Simulation summary

compound & symmetry & system & theory & remark & result \\
\hline
O(2×2)/Ru(0001) surface with hcp-site O at 1/4 ML coverage & - & N atom (bonded to 2 C and Hf; N-C 1.45 to 1.46 Å, N-Hf 2.06 Å) of intact adsorbed Hf(NEt2)4, coverage 0.57 per nm² & r2SCAN ΔSCF on r2SCAN+rVV10 geometries & not checked against measurements & initial-state part of the N 1s shift (relative to N bonded to 2 C and Hf in gaseous Hf(NEt2)4, after adding the adsorbate-free surface's work function) 1.19 eV \\
orthorhombic antipolar Hf$_{0.25}$Zr$_{0.75}$O$_{2}$ (space group No. 61, Pbca) containing lanthanum on 6.25% of its cation sites and charge-balancing oxygen vacancies on 1.56% of its O sites & - & stress-free, one quasi-random Zr23Hf7La2O63 cell & r2SCAN+rVV10 & - & ECN(O) 3.4; mean bond distance of O to its bonded neighbours 2.148 Å \\
fluorinated m-ZrO$_{2}$($\bar{1}$11) with 18.0 F/nm² & - & reaction Zr* + 4 F* → Zr vacancy + ZrF4(g) at a top Zr atom (originally bonded to 6 F; already out on the surface, 6.4 Å from its lattice site), in a rebuilt form of the surface, 1.33 nm² cell & r2SCAN+rVV10 & not checked against measurements; the surface has many rebuilt forms, and lower ones may exist; the surface is metastable, as it has a lower form & desorption energy of the volatile etch product 2.53 eV \\
monoclinic ZrO$_{2}$ & P2$_{1}$/c & yttrium-on-zirconium substitution paired with an yttrium-on-zirconium substitution (YZr–YZr), charge -1, spin 1/2, about C1 symmetry, nucleus: O with 2 Zr at 2.00 to 2.10 Å and 1 Y at 2.18 Å, 2.86 Å from the atom with the most spin & HSE06 hybrid DFT & this charge is never the stable one & ¹⁷O principal hyperfine coupling constant (smallest in magnitude) 0.00 MHz; intermediate-magnitude principal value of the ¹⁷O hyperfine tensor -0.12 MHz; ¹⁷O principal hyperfine coupling constant (largest in magnitude) -11.2 MHz; core contribution to the ¹⁷O Fermi contact term 2.95 MHz \\
Ge(100)-(2×1), with one H on each dimer atom & - & etch step (*Ge)2GeBr2 → the surface without it + GeBr2(g) (GeBr2 leaving; once the site has reacted with 1 HBr), 1.28 nm² cell & rev-vdW-DF2//r2SCAN+rVV10 & r2SCAN+rVV10 missed its lab check on desorption & net energy change of the reaction ending in isolated products 1.91 eV \\
gaseous ZrPh(OMe)3 & - & name: trimethoxo(phenyl)zirconium & binary-encounter-Bethe (BEB) theory on Hartree-Fock orbitals with an ωB97M-V threshold & not checked against measurements & total electron impact ionisation cross-section at 10 eV 0.645 Å²; total electron impact ionisation cross-section at 12 eV 1.68 Å²; total electron impact ionisation cross-section at 15 eV 4.44 Å²; total electron impact ionisation cross-section at 20 eV 10.2 Å²; total electron impact ionisation cross-section at 30 eV 19.3 Å²; total electron impact ionisation cross-section at 50 eV 27.3 Å² \\
In-Ga-Zn oxide (amorphous, 10:1:1 metal atomic ratio) & - & In atom (bonded to 6 O at 2.09 to 2.31 Å) (the higher in coupling of 2 such), defect-free, quenched sample 5 & r2SCAN with semicore states & such values missed their lab check, which had only other elements; a learned potential made the glass & ¹¹⁵In C_Q 239 MHz \\
the gas-phase protolysis RuF5 + H2O2 → Ru(OOH)F4 + HF & - & - & ωB97X-D3(BJ) (ωB97X-V for some structures) & - & entropy change from the separated reactants to the quartet transition state at 298 K and 1 bar -146.9 J/(mol K); zero-point contribution to the activation enthalpy from separated reactants, quartet path -0.8 kJ/mol \\